Calculations on an ordered alloy formed by replacing 1 out of every 16 Si atoms with As in elemental silicon (Si) [Fd-3m, cubic] (Si₁₅As (F-43m), uncharged cell, stretched in the [111] direction with all other strains free to relax) with DFT (r2SCAN) yield a true stress at 1% tensile strain of 1.47 GPa, a true stress at 2.5% tensile strain of 3.66 GPa, a true stress at 5% tensile strain of 7.48 GPa, a true stress at 7.5% tensile strain of 11.1 GPa, a true stress at 10% tensile strain of 14.2 GPa and a true stress at 12.5% tensile strain of 16.3 GPa.
With DFT-PBEsol, we obtain for an ordered alloy formed by replacing 1 out of every 8 Al atoms with In in aluminium nitride (AlN) [P6₃mc, hexagonal] (wurtzite, charge-neutral Al₇InN₈ supercell, space group P3m1, uniaxial tension along [0001], other stress components relaxed) a true stress at 13.9% tensile strain of 35.7 GPa, a true stress at 14.3% tensile strain of 35.6 GPa and a true stress at 14.7% tensile strain of 35.5 GPa.
With DFT-PBEsol, we obtain for tantalum(III) nitride (TaN) [Fm-3m, cubic] (under [110] uniaxial tensile stress) (remark: in r2SCAN the structure is unstable, or nearly so, even before it's strained) a true stress at 7.5% tensile strain of 12.3 GPa, a true stress at 7.8% tensile strain of 12.1 GPa, a true stress at 8.1% tensile strain of 11.6 GPa, a true stress at 8.8% tensile strain of 10.5 GPa and a true stress at 10% tensile strain of 8.93 GPa.
Calculations on copper (Cu) [Fm-3m, cubic] (under [110] uniaxial tensile stress) with RPBE yield a true stress at 1% tensile strain of 1.15 GPa, a true stress at 2.5% tensile strain of 2.55 GPa, a true stress at 5% tensile strain of 3.98 GPa, a true stress at 6.2% tensile strain of 4.31 GPa, a true stress at 7.5% tensile strain of 4.43 GPa and a true stress at 8.8% tensile strain of 4.32 GPa.